RPBE//r²SCAN+rVV10 predicts that the reaction N-Zr(NEtMe)3* + NH3 → N-Zr(NH2)(NEtMe)2* + HNEtMe (co-reactant's ligand exchange; following N-H* + Zr(NEtMe)4 → N-Zr(NEtMe)3* + HNEtMe; the grafted Zr is bonded to one NH and one NH2 of the surface) on NH2/NH-terminated β-Si3N4(0001) (6.0 NH2 nm⁻², 6.0 NH nm⁻²) (1.50 nm² slab cell) (remark: not checked against measurements) has an adsorption energy before reaction (negative if bound) of -0.34 eV, a reaction energy (from the separated reactants to the separated products) of -0.78 eV, a reaction energy (from the separated reactants to the separated products, at the best site found) of -0.65 eV, a reaction energy (from the separated reactants to the adsorbed products, before desorption) of 0.23 eV and a desorption energy of the gaseous product of -1.02 eV.
binary-encounter-Bethe (BEB) theory on G0W0 levels//ωB97X-D3(BJ) gives gaseous GeCl(OMe) (name: chloro(methoxo)germanium) (remark: this method missed its lab check) a peak total electron-impact ionization cross section of 11.7 Å².
DD-r²SCAN gives Fe on Ga's site next to a vacancy of Ga in wurtzite GaN in P63mc (net spin 5 μB at charge -1 and 6 μB at charge -2) (remark: may be a broken-symmetry spin state; the spin is unsure; the carrier's state changes on the way, so the curve is extrapolated; from an extrapolated curve; such barriers missed their lab check, and real ones can be far lower) a classical capture barrier from the configuration-coordinate curves (electron capture at charge -1) of 0.62 eV.
ωB97M-V//ωB97X-D3(BJ) predicts that the homogeneous gas-phase protolytic reaction between In(CH3)(OH)2 and H2O producing In(OH)3 and CH4 (remark: this method missed its lab check on activation energies) has an activation enthalpy at 298 K (from separated reactants, singlet path) of 78.0 kJ/mol.
ωB97X-D3(BJ) gives the gas-phase ligand exchange ReF6 + AlI3 → ReF5I + AlFI2 a transition-state entropy at 298 K and 1 bar (relative to the separated reactants, doublet path, step 2 of 2) of -182.1 J/(mol K) and a zero-point contribution to the transition-state enthalpy (relative to the separated reactants, doublet path, step 2 of 2) of 6.0 kJ/mol.
transition-state theory on PBEsol with r²SCAN+rVV10's prefactor gives an individual Mn adatom at the Mg(0001) B-step with triangular microfacets (remark: the same calculation in r2SCAN+rVV10 missed its lab check on barriers; only a scale, as the barrier is under 3 kT) a rate per path of hopping on the terrace (25 °C) of 4.2e+11 s⁻¹, a rate per path of hopping on the terrace (100 °C) of 5.1e+11 s⁻¹, a rate per path of hopping on the terrace (250 °C) of 6.2e+11 s⁻¹ and a rate per path of hopping on the terrace (400 °C) of 7e+11 s⁻¹.
r²SCAN gives missing O atom near the interface of amorphous SiO2 with amorphous InGaZnO4 (0.8 Å into the amorphous InGaZnO4 from interface 1, total charge +2, reaction: among the atoms of H in the O vacancy + H on a nearby anion, a step that breaks Zn-O, Zn-O, O-H and Si-H and forms Ga-O, Zn-O, Zn-O, O-H and Si-H) (remark: one path at one site in one model; a more direct path may be much lower; an end point may not be fully relaxed; only one step of a longer route, starting from an intermediate; the reactants have a lower arrangement; not checked against measurements) a forward barrier of 0.93 eV.
r²SCAN molecular dynamics gives the recoil ejection of TiCl from the surface of initially bare TiN(100), then modified (N replaced by 3 Cl: 2.8 per nm²) (kick along the outward normal to the group TiCl as a whole with ligands that it shared with its neighbours, which has 1 Ti-N, 3 Ti-Cl and 1 Cl-Ti bonds to the surface and whose Ti lies 0.48 Å below the highest atom, 0.71 nm² cell at 0 K) (remark: not checked against measurements) an outward kinetic energy left to the TiCl once it has escaped (estimated after a recoil of 10.74 eV) of 0.70 eV and an outward kinetic energy left to the TiCl once it has escaped (estimated after a recoil of 11.19 eV) of 1.53 eV.
PBE0-D3(BJ) on r²SCAN+rVV10 geometries predicts that the reaction Ti-O + H2 → Ti-H + H-O of one molecule with one Ti-O bond in SrTiO3 in the amorphous state (for cleavage of one typical 1.74 Å bond between the Ti under attack (bound to 5 O) and the departing O (bound to 1 Ti and 3 Sr, at 111°, 127° and 142° to that bond)) (remark: a learned potential made the glass; reducing the cations instead may be far more favourable; the attacked bond doesn't fully break) has a calculated gap of the cell at Γ (at the transition state) of 4.86 eV and a calculated gap of the cell at Γ (in the product) of 5.20 eV.
r²SCAN+rVV10 gives CH on Se's site in free-standing monolayer GaSe (remark: not checked against measurements) a formation energy when neutral (from graphite, H2 gas and solid Se) of 2.94 eV.
DD-PBE0 on HSE06 geometries gives the barium–carbon complex (Ba_Hf–C_O) in monoclinic hafnium(IV) oxide in P21/c (charge +1, spin 1/2, on the O site with 3 Hf at a mean 2.08 Å, about C1 symmetry, nucleus: O with 1 C at 1.42 Å and 3 Hf at 2.21 to 2.35 Å, 1.42 Å from the atom with the most spin) (remark: this charge is never the stable one) an isotropic ¹⁷O hyperfine coupling a of -12.7 MHz, an axial ¹⁷O hyperfine coupling b (A∥ = a + 2b) of -14.2 MHz, a quadrupole coupling eQVzz/h of ¹⁷O of -7.49 MHz and a net spin on the atom (in its Voronoi cell) of 0.086 electrons.
rev-vdW-DF2 gives a single GaSe sheet on a polar monolayer Al2Se3 substrate of the α-In2Se3 structure type (1x1 on 1x1, misfit strain in the polar layer, its P away from GaSe, 6-coordinate side at the interface) (remark: not checked against measurements; sensitive to the choice of valence shells) an interlayer binding energy of 16.66 meV/Å² and an interlayer spacing between the facing atomic planes of 3.170 Å.
RPBE on rescaled r²SCAN geometries gives Cl trapped at a vacancy of Zr in ZrB2 in P6/mmm (Cl next to 4 B and 2 Zr) (remark: not checked against measurements) a binding energy of interstitial Cl to the vacancy (positive if they attract, without zero-point energy) of 7.05 eV and a binding energy of interstitial Cl to the vacancy (positive if they attract, with zero-point energy from r2SCAN) of 7.10 eV.
optB88-vdW//rev-vdW-DF2 predicts that dissociation of adsorbed Si3H8 into adsorbed SiH3SiH2 and SiH3 on the Si-terminated (111) surface of C54 TiSi2 carrying 5.9 I atoms per nm² (simulation cell of 1.36 nm² in the surface plane) (remark: not checked against measurements; it may split as it lands; the layer rearranges into a higher form than its reference, and a lower one may exist; the surface itself rearranges; the layer has a lower arrangement that the search missed) has a reaction energy (each species adsorbed separately) of -0.07 eV.
optB88-vdW//rev-vdW-DF2 predicts that SiH3Cl* → SiH2Cl* + H* over Ni/Si-terminated NiSi(111) carrying 1.9 dmap/nm² (1.54 nm² cell, dmap: 1-dimethylamino-2-propoxide) (remark: the same calculation in rev-vdW-DF2 missed its lab check on clean surfaces' barriers; the layer has a lower arrangement that the search missed; it binds differently on the clean surface; the clean surface's cell may differ in width; the clean surface's value is doubtful) has an energy of the transition state less that on the clean surface, both relative to the gas of -0.36 eV.
r²SCAN+rVV10 predicts that the reaction Al-O + NH3 → Al-NH2 + H-O of one molecule with one Al-O bond in Al3O3N in the amorphous state (at one 1.78 Å bond picked for a low transition state and for a low product, with the attacked Al bonded to 4 O and 1 N, and the leaving O to 3 Al at angles of 131° and 134° to the bond) (remark: barely checked against measurements; a learned potential made the glass; other bonds change too; probably about 0.2 eV too low, to judge by coupled cluster on molecules; the search is unsure in glasses with a metal; includes the molecule's move from another atom, where it may react more easily; the attacked bond doesn't fully break) has an activation barrier (from the molecule's lowest state beside the bond) of 0.72 eV.